First-principles data

Compound & Symmetry & System & Method & Remark & Result \\
\hline
Si(110) slab with H atoms on the remaining surface sites & - & loss peak (mostly the Si-H stretch of SiH bonded to three Si) in the infrared difference spectrum (after less before, reacting groups only, field normal to the surface, 20 cm-1 line width) of the step AsH3(g) → AsH2* + H* (at two bonded surface atoms (bare Ge and bare Ge)), cell covering 1.3 square nanometres & r2SCAN+rVV10 & the product may have lower forms & harmonic wavenumber 2139 cm⁻¹ \\
HfO2 & Pca21 & Si on Hf's site next to Si on Hf's site, charge -2, C1 symmetry, local vibrational mode: the 4th highest of 7 & r²SCAN & its lab check passed, but had no case like this & harmonic wavenumber 844 cm⁻¹; harmonic vibrational frequency ω after ²⁸Si-to-³⁰Si isotopic substitution of the defect's two Si atoms 835 cm⁻¹ \\